First-principles data

MgPdBi (P63/mmc), (10-12) surface plane by r2SCAN+rVV10 (remark: perhaps lowered by a distortion) -> γ_surf 0.37 J m-2